Calculated properties

Crystal, Space group, Functional, Result
PdTiF8, C2, r2SCAN+rVV10, incompressibility 43 GPa
Cu2MgSiTeSe3, Cm, HSE06, computed minimum direct band gap 1.79 eV; computed SOC-corrected band gap 1.70 eV
CsAlAs2SeS4, P1, r²SCAN, density 3.29 g/cc; formation energy with respect to competing phases 21 meV per atom; cohesive energy 3.47 eV per atom
PdGaOsAsTe2, P2_1/c, r2SCAN+rVV10, density 9.48 g/cc; cohesive energy 4.31 eV per atom